compound; method; remark; result
gas-phase protolysis Ti(N(CH3)2)2Cl2 + N2H4 → Ti(N(CH3)2)2(NH2NH)Cl + HCl; PW6B95-D3(BJ) on a saddle from the learned potential OrbMol-v2; "not checked against measurements; DFT didn't confirm this saddle"; saddle-point electronic energy relative to the reactant asymptote on the singlet PES (step 2 of 2) 30.0 kJ/mol
insertion ScBr3(g) + SiF2(g) → Sc(SiBrF2)Br2(g); PW6B95-D3(BJ) on a saddle from the learned potential OrbMol-v2; "not checked against measurements; DFT didn't confirm this saddle"; saddle-point electronic energy relative to the reactant asymptote on the singlet PES (step 2 of 2) -89.6 kJ/mol
gas-phase formation of RhH(PF3)2 and SiCl(CH3)3 from RhCl(PF3)2 and SiH(CH3)3 via ligand exchange; PW6B95-D3(BJ) on a saddle from the learned potential OrbMol-v2; "not checked against measurements; DFT didn't confirm this saddle"; saddle-point electronic energy relative to the reactant asymptote on the singlet PES (step 1 of 2) -100.5 kJ/mol
gas-phase ligand exchange SiCl(CH3)3 + SiCl(CH3)3 → SiCl2(CH3)2 + Si(CH3)4; PBE0-D3(BJ) on a saddle from the learned potential OrbMol-v2; "not checked against measurements; DFT didn't confirm this saddle"; saddle-point electronic energy relative to the reactant asymptote on the singlet PES (step 2 of 2) 199.3 kJ/mol
the gas-phase addition RuOF4 + SiH2Cl2 → Ru(SiH2ClO)ClF4; r2SCAN-D4 on a saddle from the learned potential OrbMol-v2; "not checked against measurements; DFT didn't confirm this saddle"; relative electronic energy of the TS, triplet path, referenced to infinitely separated reactants 93.7 kJ/mol
abstraction Sn(CH3)4(g) + Br(g) → Sn(CH2)(CH3)3(g) + HBr(g); PW6B95-D3(BJ) on a saddle from the learned potential OrbMol-v2; "not checked against measurements; DFT didn't confirm this saddle"; relative electronic energy of the doublet TS (separated reactants = 0) 32.0 kJ/mol
vapor-phase conversion of CoCl2 into CoH(OH)Cl2 via H2O oxidative addition; ωB97M-V on a saddle from the learned potential OrbMol-v2; "not checked against measurements; DFT didn't confirm this saddle"; transition-state electronic energy relative to the separated reactants (quartet path) 259.5 kJ/mol
abstraction reaction MoI4 + CH3 → MoI3 + CH3I in the gas phase; PW6B95-D3(BJ) on a saddle from the learned potential OrbMol-v2; "not checked against measurements; DFT didn't confirm this saddle"; transition-state electronic energy relative to the separated reactants (quartet path) 9.3 kJ/mol
gas-phase abstraction Ru(C2H5)Cp(CO)2 + O → Ru(CH3CH)Cp(CO)2 + OH; PW6B95-D3(BJ) on a saddle from the learned potential OrbMol-v2; "not checked against measurements; DFT didn't confirm this saddle"; triplet TS2 electronic energy versus separated reactants, 2-step path -29.9 kJ/mol
protolytic elimination of HCl from WCl4I2 + HI to form WCl3I3 in the gas phase; PBE0-D3(BJ) on a saddle from the learned potential OrbMol-v2; "not checked against measurements; DFT didn't confirm this saddle"; electronic energy change from the separated reactants to the transition structure on the singlet potential energy surface 92.7 kJ/mol